crystal	symmetry	system	method	cell volume per atom [Å³/atom]
TiTaCSi	R3m	at 6 GPa	PW91	13